Simulation summary

r2SCAN meta-GGA run on orthorhombic Ra-Au compound Ra2Au (space group Pnnm, no. 58) finished: average Ra Bader charge = 0.85 e, average Au Bader charge = -1.70 e
r2SCAN+rVV10 run on triclinic C22H16N2O8 (space group P-1, no. 2) finished: average C Bader charge = 0.40 e, average H Bader charge = 0.26 e, average O Bader charge = -1.25 e, average N Bader charge = -1.38 e
r2SCAN+rVV10 run on triclinic C4H10N8O6Sr (space group P-1, no. 2) finished: average Sr Bader charge = 1.71 e, average C Bader charge = 1.44 e, average O Bader charge = -1.28 e, average N Bader charge = -0.64 e, average H Bader charge = 0.53 e
r2SCAN+rVV10 run on monoclinic C9H14N4O3 (space group Pc, no. 7) finished: average C Bader charge = 0.60 e, average H Bader charge = 0.06 e, average O Bader charge = -1.15 e, average N Bader charge = -0.71 e
r2SCAN meta-GGA run on monoclinic La-Pd-Au compound LaPd3Au9 (space group C2/m, no. 12) finished: average La Bader charge = 1.86 e, average Pd Bader charge = -0.03 e, average Au Bader charge = -0.20 e
r2SCAN+rVV10 run on RbLi2YBr6 (space group R3) finished: average Rb Bader charge = 0.85 e, average Li Bader charge = 0.92 e, average Y Bader charge = 2.10 e, average Br Bader charge = -0.80 e
r2SCAN meta-GGA run on La6InSn (space group P4/mmm) finished: average La Bader charge = 0.60 e, average In Bader charge = -1.77 e, average Sn Bader charge = -1.85 e
r2SCAN+U+rVV10 run on monoclinic CsCaTiBr6 (cesium calcium titanium bromide) (space group C2, no. 5) finished: average Cs Bader charge = 0.88 e, average Ca Bader charge = 1.56 e, average Ti Bader charge = 1.83 e, average Br Bader charge = -0.71 e